DFT results

Within r²SCAN, orthorhombic Y₃Pt₂Al₃ in Pnma is found to have a formation energy of -0.99 eV per atom.
Within r²SCAN, monoclinic Ca₂Fe₂As₂N in C2/m is found to have a formation energy of -0.89 eV per atom.
Within r²SCAN, HgAl2Se4 in Fd-3m is found to have a formation energy of -0.77 eV per atom.
Within r²SCAN, rock-salt LuSe in Fm-3m is found to have a formation energy of -1.76 eV per atom.
Within r2SCAN+rVV10, rhombohedral AcIBrF in R3m is found to have a formation energy of -2.96 eV per atom.
YRu2RhGa4 in R-3m was studied in r²SCAN, where its formation energy equals -0.56 eV per atom.
rhombohedral Rb₂PbHf₃O₈ in R3m was studied in r²SCAN, where its formation energy equals -2.92 eV per atom.
Within r²SCAN, Hf2FeCoPt2Al2 in P-4m2 is found to have a formation energy of -0.80 eV per atom.